{"formula": "a-InGaZnO4 obtained at a quenching rate of 3 K ps⁻¹", "case": "Zn atom (neighbours O at 1.89, 1.98, 2.05 and 2.13 Å; nearest metal In at 2.83 Å; 2.56 Å from the defect) at interstitial H (charge 0; as H on metal; nearest metals Zn at 1.8 Å, Ga at 2.2 Å, Zn at 2.4 Å, Zn at 2.6 Å and Ga at 2.7 Å)", "xc": "LAK on r2SCAN geometries", "remark": "a learned potential made the glass; this form is never the stable one in HSE06", "l = 0 component of the spin population in the atom's PAW augmentation sphere [electrons]": -0.003, "p spin population ρp inside the atom's PAW sphere [electrons]": -0.003, "spin-up minus spin-down d occupation in the atom's PAW sphere [electrons]": 0.002}
{"formula": "beta-Ga2O3", "sg": "C2/m", "case": "Bi on Ga's site, charge +2, on the Ga site with 6 O at 1.94 to 2.07 Å, atom: O with 2 Ga at 1.89 to 2.01 Å and 1 Bi at 2.07 Å, 2.1 Å from the defect", "xc": "HSE06 ΔSCF on r2SCAN geometries", "remark": "such values missed their lab check", "oxygen 1s core-electron binding energy minus its value at the same site in the defect-free lattice [eV]": 1.41, "O 1s core-level binding energy shift relative to the average over O sites in the perfect crystal [eV]": 1.18}
{"formula": "polar orthorhombic (Pca21) Hf0.5Zr0.5O2 with Gd on 6.25% of the cation sites and compensating vacancies on 1.56% of the O sites", "case": "stress-free, one quasi-random Hf15Zr15Gd2O63 cell", "xc": "HSE06 hybrid DFT", "remark": "not checked against measurements; 4f levels left out", "computed band-gap energy (counting any defect levels) [eV]": 4.9}
{"formula": "amorphous SiO2 surface with an OH density of 4.1 nm⁻²", "case": "RuO4 adsorbed on a full inhibitor layer of trimethoxy(phenyl)silane (bound by SiPh(OMe)3 + H* → SiC8H11O2* + CH4O; 2.1 per nm²), surface cell area 1.45 nm²", "xc": "HSE06-D3(BJ)//r2SCAN+rVV10", "remark": "not checked against measurements; one patch of a glass that a learned potential made; the slab has a lower form", "molecular adsorption energy (negative if bound) [eV]": -0.55}